Computed values

According to r2SCAN meta-GGA, interstitial H near the interface of Al2O3 on In-terminated InP(001) (0.3 Å into the InP from interface 2, the lower cation-terminated (001) face of InP against Al2O3, bonded to 1 O at charge +1, bonded to 1 O at charge -1) (remark: one site in one model; includes a wider rearrangement of the stack; the H stays a proton, with its electrons on the stack's own atoms; not converged with the cell's size; the same calculation in HSE06 missed its lab check) has an effective correlation energy U for defect charge q = 0 of 0.21 eV.

At the LAK on r2SCAN geometries level, an O atom (bonded to 3 Ga at 1.87 to 2.03 Å) in amorphous ternary oxide containing indium and gallium in a mole ratio of 1 to 5 (quenched, defect-free, sample ID 8) (remark: such values missed their lab check; a learned potential made the glass) shows a ¹⁷O QCC (C_Q) of 2.85 MHz.

According to r2SCAN on r2SCAN+rVV10 geometries, a surface Ge atom (bonded to 3 Ge, and to O of the adsorbate; 0.7 Å below the adsorbate-free surface's top heavy atom) beside intact adsorbed AlMe2(OiPr) on clean Ge(100)-p(2×2) surface with asymmetric dimers (coverage = 0.78/nm2) has a ground-state QTAIM charge of Ge of 0.40 e and a Bader charge of Ge with the core hole (hole charge included) of 0.21 e.

At the optB88-vdW//rev-vdW-DF2 level, the reaction N2H4* → 2 NH2* on Ir(111) precovered with 3.1 acac per nm² (1.61 nm² cell, acac: acetylacetonate) (remark: the same calculation in rev-vdW-DF2 missed its lab check on clean surfaces' barriers; the layer has a lower arrangement that the search missed; the search may have missed a lower arrangement of the layer; any barrier to entering the layer is left out) shows an ETS − E(gas-phase reactant) of -0.86 eV.

According to harmonic transition-state theory on RPBE//rev-vdW-DF2, the dissociation of adsorbed SiF3CH3 into adsorbed SiF2CH3 and F on Pt(111) has a log10 of the backward rate constant in site⁻¹ s⁻¹ at 300 °C and unit coverages of 10.4 and a reactive sticking coefficient at 300 °C (log10) of -19.6.

At the optB88-vdW//rev-vdW-DF2 level, the decomposition of surface-bound CH3CH2OH to surface-bound CH3CH2O and H on Ru(0001) with 5.9 coadsorbed CH3 per nm² (in-plane cell area 1.02 nm²) (remark: the same calculation in rev-vdW-DF2 missed its lab check on clean surfaces' barriers; any barrier to entering the layer is left out) shows an ETS − E(gas-phase reactant) of -0.04 eV.

According to r2SCAN on HSE06 geometries, a Ti–Y defect pair (Ti_{Zr}–Y_{Zr}) in monoclinic zirconia [P21/c] (charge 0, spin 1/2, about C1 symmetry, nucleus: Y with 7 O at 2.16 to 2.47 Å, part of the defect, 4.61 Å from the atom with the most spin) (remark: a lower, rearranged state exists) has an atomic spin population (Voronoi partitioning) of 0.004 electrons.

At the HSE06 on r2SCAN geometries level, an H atom (of a hydroxyl; nearest O at 0.992 and 1.73 Å; its O has In at 2.13 Å (which has 6 O), In at 2.16 Å (6 O)) at interstitial H (charge +1; as a hydroxyl; nearest metals In at 2.6 Å, In at 2.7 Å, In at 3.0 Å, In at 3.1 Å and In at 3.1 Å) in amorphous In-Zn oxide (In:Zn = 2:1) (remark: such values missed their lab check, which had only other elements; a learned potential made the glass; includes a lasting rearrangement of the glass) shows a C_Q (e²qQ/h) of ²H of 0.215 MHz and an asymmetry ηQ of the quadrupole coupling tensor of 0.05.

At the HSEsol level, an In–Ta defect pair (In_{Hf}–Ta_{Hf}) in monoclinic hafnium oxide [P21/c] (most stable configuration of each charge state) (remark: not checked against measurements) shows a relaxation volume (charge state +1, electron reservoir at the VBM) of -1.0 Å³ and a relaxation volume of the defect with charge +1, electron chemical potential at the CBM of 0.9 Å³.

At the r2SCAN+rVV10//rev-vdW-DF2 level, the reaction Ni(CH2CHCH2)2* → Ni(CH2CHCH2)(CH2CHCH)* + H* on Ni/Si-terminated NiSi(111) precovered with 5.2 CH3 per nm² (1.16 nm² cell) (remark: the same calculation in rev-vdW-DF2 missed its lab check on clean surfaces' barriers; the surface itself rearranges; the layer rearranges into a higher form than its reference, and a lower one may exist) shows a forward barrier Ea,fwd, referenced to the adsorbed reactant of 1.28 eV and an ETS − E(gas-phase reactant) of 0.73 eV.

According to rev-vdW-DF2, the reaction MoO2Br2* → MoOBr2* + O* on Mo(110) precovered with 10.7 CO per nm² (1.12 nm² cell) (remark: this method missed its lab check on clean surfaces' barriers; the saddle has no imaginary mode on a rigid slab; further bonds break past the saddle) has a transition-state energy relative to that on the clean surface, both referenced to the gas phase of 4.19 eV.

According to r2SCAN+rVV10 on rev-vdW-DF2 geometries, an ordered monolayer of the phosphonic acid C6H7O3P (R-PO(OH)2 → RPO3H* + ½ H2, R = phenyl) on bare TiC(100) surface (packing density 4.29 molecules/nm², 2 per supercell) (remark: not checked against measurements) has a grafting energy per molecule from the vapour onto the ungrafted surface (favourable when negative) of -2.21 eV and a WF of the uncoated surface of 4.55 eV.

At the LC-ωPBE-D3(BJ)/SMD//B3LYP-D4 level, the two-HF aqueous cleavage of the Si-N bond in the SiO_xN_y model cluster Si(OSiH3)(NH2)2-NHSiH3 (explicit solvation by 3 extra waters, 1 molar etchant in preassociated form, associative channel) (remark: this method missed its lab check) shows a G(INT3, adduct) − G(separated reactants) at 25 °C of -61.8 kJ/mol, a Gibbs free energy change at 25 °C from the separated reactants to transition state 4 (in which 2 H transfers occur) of -51.8 kJ/mol, a Gibbs free energy of the fourth intermediate (adduct) relative to the separated reactants at 25 °C of -76.0 kJ/mol, a G_rel of the fifth TS (2 H transfers) at 25 °C, referenced to the free reactants of -57.2 kJ/mol, a free energy of intermediate 5 (adduct) at 25 °C with respect to the separated reactants of -91.0 kJ/mol and a TS6 Gibbs energy vs. free reactants (Si-N bond rupture, 25 °C) of -65.7 kJ/mol.

According to r2SCAN with semicore states, an O atom (bonded to 1 In and 2 Ga at 1.83 to 2.09 Å) in amorphous In-Ga-Zn oxide (In:Ga:Zn = 1:4:1) (defect-free, quenched sample 5) (remark: such values missed their lab check; a learned potential made the glass) has a ¹⁷O QCC (C_Q) of 5.72 MHz.

According to PBE0-D3(BJ)/SMD//B3LYP-D4, F⁻ attack on the Si-Si bond of SiH3-SiH3 in aqueous solution (silicon cluster model) (plus 6 explicit H2O, etchant conc. 1 M, proceeding associatively) (remark: this method missed its lab check; no saddle was found, so a constrained structure stands in for it) has a G(TS2) − G(separated reactants) for the Si–Si bond-breaking step at 25 °C of 93.3 kJ/mol and a free energy of the Si–O bond-forming transition state TS3 relative to the isolated reactants at 25 °C of 93.0 kJ/mol.

According to harmonic transition-state theory on RPBE//rev-vdW-DF2, the reaction SiCl4* → SiCl3* + Cl* on Si-terminated PtSi(011) (axes b < a < c) precovered with 5.1 F per nm² (1.58 nm² cell) (remark: the surface itself rearranges; the layer rearranges into a higher form than its reference, and a lower one may exist; may be too fast, as any rise to the separated fragments isn't counted) has a decadic logarithm of the reactive sticking coefficient at 300 °C in the absence of blocking by the layer of -28.2.

According to r2SCAN meta-GGA, Cl trapped at a vacancy of N in Nb2N [P-31m] (the lowest of the inequivalent N sites, Cl next to 6 Nb) has a minimum Cl-Nb distance of 2.36 angstrom and an off-center displacement of Cl from the vacancy at the nearest ideal N site of 0.00 angstrom.

At the optB88-vdW on rev-vdW-DF2 geometries level, an ordered monolayer of the thiol C11H25NS (R-SH → RS* + H*, R = 11-aminoundecyl, H* on a surface anion) on bare AlN(10-10) (4.32 molecules per nm², 2 per cell) (remark: not checked against measurements) shows a grafting energy per molecule from the vapour onto the ungrafted surface (favourable when negative) of -4.37 eV.

At the ωB97X-D3(BJ) level, the gas-phase oxidative addition IrCl(CO)2 + CH4 → IrH(CH3)Cl(CO)2 shows a ΔrS(298 K, 1 bar) of -132.1 J/(mol K) and a ΔZPVE from reactants to products of 1.2 kJ/mol.

According to r2SCAN meta-GGA, an excess Y atom in non-crystalline Ta50C25N25 (geometry-optimized from the largest cavities, site average) (remark: a learned potential made the glass) has a QTAIM charge of Y at the equilibrium position of 1.65 e, a volume assigned to yttrium at rest by Bader partitioning of the charge density of 12.8 Å³, an Y magmom, relaxed site of 0 μ_B and a nearest-neighbour distance from Y at its equilibrium position of 2.29 angstrom.

At the r2SCAN ΔSCF on r2SCAN+rVV10 geometries level, an N atom (in C9H17N2Zr; bonded to 2 C and Zr; accepting an H bond from N; one of 2 alike) of the adsorbed product of the step N-H* + ZrCp(NMe2)3 → N-Zr(C5H5)(NMe2)2* + HNMe2 on β-Si3N4(0001) surface with 6.0 NH2 and 6.0 NH groups per nm² (coverage = 0.67/nm2) (remark: not checked against measurements; the product may have lower forms) shows a N 1s core-level binding-energy shift relative to N bonded to 2 C and Zr in gaseous ZrCp(NMe2)3, averaged over 3 such atoms of -0.93 eV, an initial-state part of the N 1s shift (relative to N bonded to 2 C and Zr in gaseous ZrCp(NMe2)3, a mean over 3 such atoms) of -0.14 eV and a final-state (screening) part of the N 1s shift (relative to N bonded to 2 C and Zr in gaseous ZrCp(NMe2)3, a mean over 3 such atoms) of -0.79 eV.

At the optB88-vdW//rev-vdW-DF2 level, the reaction Hf(N(CH3)2)4(g) + 1/2 Si2H6(g) → HfSi(s) + 4 CH3NCH2(g) + 7/2 H2(g) (remark: this method missed its lab check, putting depositions too far uphill) shows a reaction energy from total electronic energies of 5.11 eV, a ΔrG at 200 °C, pi = 1 bar for every gas of 0.63 eV, a ΔrG at 300 °C, pi = 1 bar for every gas of -0.16 eV and a ΔrG at 400 °C, pi = 1 bar for every gas of -0.95 eV.

At the ωB97M-V/SMD//B3LYP-D4 level, the second transition state in the aqueous oxidation of the Si-Si bond of SiH3-SiH3 (a cluster model of silicon) by H2O2 with HCl (3 further explicit waters, etchant at 1 mol/L, its parts already together, multistep oxidation; at this point: Si-O forms, Si-Si breaks and O-O breaks) shows a Wiberg index of the scissile Si–Si bond to the leaving group of 0.86, an IAO atomic charge at the Si centre of 0.58 e and an IAO partial charge of the leaving silicon atom of 0.33 e.

According to rev-vdW-DF2, Co(CO)3(NO)* → Co(CO)3* + NO* on the (100) face of CoSi, Co/Si-terminated, with 4.3 I nm⁻² preadsorbed (in-plane cell area 1.17 nm²) (remark: this method missed its lab check on clean surfaces' barriers; any barrier to entering the layer is left out) has an ETS − E(gas-phase reactant) of -1.19 eV.